Calculated properties

| formula | system | method | remark | energy with respect to 0.25 SrZrO3 + 0.75 CaZrO3 in their perovskite phases [meV per formula unit] |
|---|---|---|---|---|
| perovskite cell of 8 SrZrO3 units with 6 of its strontium atoms replaced by calcium | one quasi-random cell, stress-free | HSE06 on r2SCAN+rVV10 geometries | not checked against measurements | 34.7 |